First-principles data

## rhombohedral Bi2Te3 in #166, point defect Zn(i)
HSE06 + a hydrogenic model with r2SCAN's band mass results
remark: a lower state may be missing; spin-orbit coupling matters here, and is left out; this method missed its lab check
charge-state transition level (+/2+) referenced to the VBM: 0.86 eV
charge-state transition level (+/2+) under the CBM: 0.00 eV
charge-state transition level (0/+) referenced to the VBM: 0.86 eV
charge-state transition level (0/+) under the CBM: 0.00 eV

## additional tungsten atom in the amorphous SiO2 matrix, mean over cells' lowest sites
DD-PBE0 on r2SCAN geometries results
remark: not checked against measurements; a learned potential made the glass; this method may prefer other sites
charge-state transition level (2+/3+) referenced to the VBM: 3.45 eV
charge-state transition level (+/2+) referenced to the VBM: 5.19 eV
charge-state transition level (0/+) referenced to the VBM: 6.09 eV

## β-Si3N4 in #176, point defect Tc(Si), net spin 3 μB at charge -4 and 2 μB at charge -5
HISS results
remark: one charge is never the lowest (negative U); an unsure charge correction; this method missed its lab check
charge-state transition level (5-/4-) referenced to the VBM: 5.23 eV
charge-state transition level (5-/4-) under the CBM: 1.40 eV

## GaN, As(N)-Zn(Ga), in its lowest form at each charge
HSE06 results
remark: the spin is unsure; not checked against measurements
charge-state transition level (0/+) referenced to the VBM: 0.47 eV
d(ET − EV)/dp, +1/0 level: 3 meV/GPa
d(EC − ET)/dp, +1/0 level: 35 meV/GPa